{"compound": "clean GaAs(110)", "system": "reaction CCl4(g) → CCl3* + Cl* (dissociative adsorption; CCl3 goes to the As atom and Cl to the Ga atom) at two bonded surface atoms (bare Ga and bare As), 1.35 nm² cell", "method": "r2SCAN+rVV10", "d(C–As) at the TS (bond formed) [Å]": 4.06, "d(Cl–Ga) at the TS (bond formed) [Å]": 2.35, "transition-state interatomic distance of the C–Cl bond broken in the reaction [Å]": 2.40, "lower bound on the magnitude of the imaginary frequency at the transition state [1/cm]": 224}